Calculated properties

amorphous InGaZnO4 of low density (5.53 g/cm³), Zn atom (neighbours O at 1.89, 2.16, 2.19 and 2.29 Å; H at 1.63 Å; nearest metal In at 2.92 Å; 1.63 Å from the defect) at interstitial H (charge -1; as H on metal; nearest metals Zn at 1.6 Å, In at 2.0 Å, Zn at 3.2 Å, Zn at 3.3 Å and In at 3.7 Å); LAK on r²SCAN geometries (remark: such values missed their lab check; a learned potential made the glass; usually not the lowest form at this charge); QCC C_Q for Zn-67: -25.7 MHz; ηQ: 0.76
non-crystalline In-Zn oxide of metal composition In:Zn = 1:3, Zn atom (bonded to 4 O; 3.90 Å from the defect) (the lower in coupling of 2 such) at an O vacancy holding one H (charge -1; as H on metal; the missing O was bonded to 1 In and 3 Zn; nearest metals Zn at 1.5 Å, Zn at 2.0 Å, Zn at 2.1 Å, In at 2.1 Å and In at 3.5 Å); HSE06 on r²SCAN geometries (remark: such values missed their lab check; a learned potential made the glass; it may ionize in a larger cell; metals trap two of the electrons, and in HSE06 such forms are almost never as stable as charge +1; the sign means little, as η is near 1); QCC C_Q for Zn-67: -19.7 MHz
amorphous In-Ga-Zn oxide (In:Ga:Zn = 4:2:3), Zn atom (bonded to 5 O at 1.96 to 2.10 Å), defect-free, quenched sample 4; HSE06 on r²SCAN geometries (remark: such values missed their lab check; a learned potential made the glass); QCC C_Q for Zn-67: 19.3 MHz
amorphous indium gallium zinc oxide with an atomic ratio of In:Ga:Zn = 2:2:1, Zn atom (bonded to 4 O at 1.95 to 2.05 Å), defect-free, melt-quenched sample 8; HSE06 on r²SCAN geometries (remark: such values missed their lab check; a learned potential made the glass); QCC C_Q for Zn-67: -12.5 MHz
amorphous indium gallium zinc oxide with an atomic ratio of In:Ga:Zn = 1:3:6, Zn atom (bonded to 4 O at 1.91 to 2.04 Å), defect-free, melt-quenched sample 1; LAK on r²SCAN geometries (remark: such values missed their lab check; a learned potential made the glass); QCC C_Q for Zn-67: 19.5 MHz
non-crystalline In-Zn oxide of metal composition In:Zn = 1:1, Zn atom (bonded to 4 O; to 5 O without the defect; 3.59 Å from the defect) at interstitial H (charge -1; as a hydroxyl; nearest metals Zn at 2.4 Å, Zn at 2.4 Å, Zn at 2.5 Å, In at 2.7 Å and In at 3.0 Å); LAK on r²SCAN geometries (remark: such values missed their lab check; a learned potential made the glass; it may ionize in a larger cell; metals trap two of the electrons, and in HSE06 such forms are almost never as stable as charge +1; the sign means little, as η is near 1); QCC C_Q for Zn-67: -20.7 MHz
non-crystalline Ga-Zn oxide of metal composition Ga:Zn = 1:5, Zn atom (bonded to 3 O and 1 H; to 4 O without the defect; 1.77 Å from the defect) at an O vacancy holding two H (charge 0; as two H on metals; the missing O was bonded to 2 Ga and 1 Zn; nearest metals Ga at 1.7 Å, Zn at 1.9 Å, Ga at 2.9 Å, Zn at 3.4 Å and Zn at 3.6 Å); DFT (r2SCAN) (remark: such values missed their lab check; a learned potential made the glass; includes a lasting rearrangement of the glass); QCC C_Q for Zn-67: 24.6 MHz; ηQ: 0.86
non-crystalline Ga-Zn oxide of metal composition Ga:Zn = 1:1, Zn atom (bonded to 4 O; 3.65 Å from the defect) at an O vacancy holding one H (charge -1; as H on metal; the missing O was bonded to 2 Ga and 2 Zn; nearest metals Ga at 1.5 Å, Ga at 1.6 Å, Zn at 1.9 Å, Zn at 2.4 Å and Zn at 2.9 Å); LAK on r²SCAN geometries (remark: such values missed their lab check; a learned potential made the glass; metals trap two of the electrons, and in HSE06 such forms are almost never as stable as charge +1); QCC C_Q for Zn-67: -22.1 MHz